Computed values

One impact of a neutral 50 eV Ar atom on Si(111), with one CH3 on each top Si atom (incident along the normal, on a line that passes 1.03 Å from H 2.3 Å above the top and 1.30 Å from H 2.3 Å above the top, slab at 0 K, depths below the host's highest atom, negative above it) was studied in r2SCAN molecular dynamics (remark: one trajectory, not a mean), where its slab kinetic energy at 27.5 fs equals 8.96 eV, its slab kinetic energy at 32.2 fs equals 8.35 eV, its slab kinetic energy at 54.1 fs equals 6.70 eV, its slab kinetic energy at 62.1 fs equals 10.76 eV, its slab kinetic energy at 88.6 fs equals 26.32 eV and its slab kinetic energy at 187.4 fs equals 15.26 eV.

Within r2SCAN molecular dynamics, one impact of a neutral 50 eV Ar atom on silanol-bearing (4.9 single SiOH per nm²) α-cristobalite SiO₂(101) given 4.9 HCl per nm² (θ_i = 0°, aimed at a spot 0.1 Å from the highest-lying Si atom, trajectory line 1.42 Å from Cl lying 2.3 Å above the top and 0.07 Å from H lying 0.8 Å above the top, T = 0 K, depth counted down from the host's highest atom, negative above it) (remark: one trajectory, not a mean) is found to have a slab kinetic energy at 0.8 fs of 0.00 eV, a slab kinetic energy at 5 fs of 0.00 eV, a slab kinetic energy at 9.2 fs of 0.01 eV, a slab kinetic energy at 13.4 fs of 0.16 eV, a slab kinetic energy at 17.7 fs of 1.80 eV and a slab kinetic energy at 22.4 fs of 6.58 eV.

Within r2SCAN molecular dynamics, one impact of a neutral 50 eV Ar atom on pristine (1̄11) facet of m-HfO₂ (angle of incidence 75° (normal = 0°), 1.67 Å from Hf 0.9 Å below the top and 1.94 Å from O 0.4 Å below the top, 0 K, depth below the topmost host atom, negative for positions above it) (remark: one trajectory, not a mean) is found to have a slab kinetic energy at 0.8 fs of 0.00 eV, a slab kinetic energy at 5 fs of 0.00 eV, a slab kinetic energy at 9.2 fs of 0.00 eV, a slab kinetic energy at 13.4 fs of 0.00 eV, a slab kinetic energy at 17.6 fs of 0.00 eV and a slab kinetic energy at 21.7 fs of 0.00 eV.